Calculated properties

PW91 predicts that neutral v_Ge (site 6 of 9) in ordered Ge0.9Sn0.1 (R3m) (30-atom cell, Sn-rich) (remark: doubtful: it includes the strain energy of another functional's geometry) has a ΔEf of 1.97 eV. GGA-PBE predicts that neutral Zn_i in KZnP (P63/mmc) (under -1% of biaxial strain in the (0001) plane, 24-atom cell, from the pure elements) has a ΔEf of 2.26 eV.